Crystal, Space group, Case, Functional, Result, experiment
HfPdCuIn, F-43m, +3% biaxial strain in the (110) plane, r²SCAN+D3(BJ)-ATM+SOC, atomic volume 17.2 A^3/atom, -
hexagonal La2O3, P-3m1, -, DFT-r2SCAN, "min. optical phonon freq. at Γ (imag. as negative) 102.2 cm⁻¹; relative permittivity εr (electronic contribution, averaged over directions) 4.450; n∞ (orientational average) 2.110; ne − no -0.028", "electronic permittivity = 4 (from refractive index squared), refractive index = 2.03 (at 589 nm)"
trigonal Sc₆O, No. 162, -, DFT-r2SCAN, density of states N(E) averaged over approximately EF ± 0.2 eV 1.438 states/eV per atom, -
trigonal Cd₅HgS₆, No. 157, -, PET-OMat-S (machine-learned potential), atomic volume 26.3 A^3/atom, -
tetragonal CuAlO₂, No. 122, -, MACE-MPA-0 (machine-learned potential), heat of formation -2.02 eV per atom, -
orthorhombic MgHg₃S₂Te₂, No. 38, -, DFT-PBEsol, min. optical phonon freq. at Γ (imag. as negative) 13.62 cm⁻¹, -
orthorhombic Ti₃Ru, No. 71, -, DFT (LDA), calculated band gap Eg 0.00 eV, -
tetragonal Ir₂CuAl, No. 123, -, PET-OMAD-S (machine-learned potential), arithmetic mean of the Voigt and Reuss shear moduli 100.1 GPa; Hill-averaged Young's modulus 262.4 GPa; elastic stiffness coefficient c11 396.2 GPa; elastic stiffness coefficient c12 105.5 GPa; elastic stiffness coefficient c13 192.3 GPa; elastic stiffness coefficient c33 312.6 GPa, -
KInSi2O6, C2/c, -, DFT-r2SCAN, low-frequency dielectric constant 6.9, -
tetragonal Bi₂ScInO, No. 123, -, DFT-r2SCAN, heat of formation -0.73 eV per atom, -
tetragonal Ta₄AlGe, No. 97, -, PET-MAD-S 1.6 (machine-learned potential), elastic stiffness coefficient c44 107.8 GPa; VRH Poisson's ratio 0.265; longitudinal wave speed cL in a polycrystal 4.715 km/s; transverse wave speed cT in a polycrystalline solid 2.664 km/s; θD from elastic constants 344.6 K, -
monoclinic K₂CdThTe₄, No. 10, -, DFT-PBEsol, heat of formation -0.94 eV per atom, -
monoclinic Cu₄AlGaS₆, No. 8, (001) in-plane biaxial strain of +1.2%, DFT (LDA), calculated band gap Eg 0.00 eV, -
tetragonal TiNbRu₂, No. 123, [100]–[001] shear strain: +3.6%, revTPSS, density of states N(E) averaged over approximately EF ± 0.2 eV 0.976 states/eV per atom; average band velocity magnitude at EF 3.293 10⁵ m/s; strain energy Es 6.249 meV per atom; shearing stress (τ) 3.583 GPa, -
MgCuPtAl, F-43m, -, DFT-r2SCAN, calculated band gap Eg 0.00 eV, -
dolomite-type SrMgC₂O₆, -, "(0001) plane strained biaxially by +2%, remaining dimensions unchanged", SevenNet-l3i5 (machine-learned potential), strain energy Es 6.635 meV per atom; mean in-plane normal stress in the tension-positive convention 4.254 GPa, -